Simulation summary

PBEsol ΔSCF on r2SCAN+rVV10 geometries run on clean (1̄11)-oriented monoclinic HfO₂ surface, C atom (in C9H17N2Zr; bonded to 3 H and N; 1.6 Å above the adsorbate-free surface's top heavy atom) of the adsorbed product of the step ZrCp(NMe2)3 → Zr(C5H5)(NMe2)2* + NMe2*, 0.76 nm⁻² coverage (remark: its lab check passed, but had no case like this; the product may have lower forms) finished: C 1s binding energy (referenced to the vacuum level of the adsorbate-free surface, calibrated to one measured line) = 291.00 eV
r2SCAN ΔSCF on r2SCAN+rVV10 geometries run on amorphous SiO₂ with 4.1 OH groups/nm², C atom (in a molecule with no bond to the surface; bonded to 3 H and N) of intact adsorbed HNEtMe, 0.69 nm⁻² coverage (remark: its lab check passed, but had no case like this; one small patch, and a learned potential made the glass; the surface is metastable, as it has a lower form; at best metastable, as a reacted form is lower) finished: C 1s binding energy (referenced to the vacuum level of the adsorbate-free surface, calibrated to one measured line) = 291.42 eV
PBEsol ΔSCF on r2SCAN+rVV10 geometries run on clean (0001) surface of β-Si₃N₄, C atom (in C2H5; bonded to 3 H and C; one of 2 alike) of reacted GaEt3 (split into C2H5Ga (on N) and 2 × C2H5 (on Si)), 0.67 nm⁻² coverage (remark: its lab check passed, but had no case like this; the surface is metastable, as it has a lower form; other products may be lower) finished: C 1s binding energy (referenced to the vacuum level of the adsorbate-free surface, calibrated to one measured line) = 290.15 eV